the insertion BCl3(g) + SiF2(g) → BCl2SiClF2(g) was studied in ωB97X-D3(BJ), where its Hirshfeld atomic charge q(B) in the product equals 0.07 e and its Hirshfeld atomic charge q(Si) in the product equals 0.42 e.